First-principles data

At the LAK on r2SCAN geometries level, an In atom (bonded to 5 O; 3.58 Å from the defect) at an O vacancy holding one H (charge -1; as H on metal; the missing O was bonded to 2 In and 1 Ga; nearest metals Ga at 2.1 Å, Ga at 2.3 Å, In at 2.6 Å, In at 2.8 Å and In at 3.5 Å) in amorphous InGaZnO4 (remark: such values missed their lab check, which had only other elements; a learned potential made the glass; it may ionize in a larger cell; metals trap two of the electrons, and in HSE06 such forms are almost never as stable as charge +1) shows a C_Q(¹¹⁵In) of 123 MHz.